Within DFT-r2SCAN, a (001)-oriented orthorhombic PtSi surface (film thickness 5.9 Å) is found to have a workfunction of 4.81 eV. Measurements on PtSi (Pnma) find a work function of 5.4 eV (approximate mid-value of reported values).